| crystal | space group | system | functional | remark | result |
|---|---|---|---|---|---|
| GaAlBAs3 | Cm | (010) surface, 3.8 Å film | HLE17 | - | electron affinity (EA) 4.38 eV |
| Na2ZrF6 | P-31m | neutral Ar interstitial, 27-atom cell, from the pure elements | r²SCAN | - | formation enthalpy 1.95 eV |
| (110)-oriented LiMgPdSn-type TiFeCoSn surface | - | 8.5 Å slab | LDA | - | net magnetic moment μ 0.25 μB/atom |
| Mg2In3 | R-3m | neutral In vacancy defect (Vac_In) (next to 9 In and 3 Mg), 35-atom cell, In-rich growth conditions | TM | doubtful: it includes the strain energy of another functional's geometry | formation enthalpy 0.83 eV |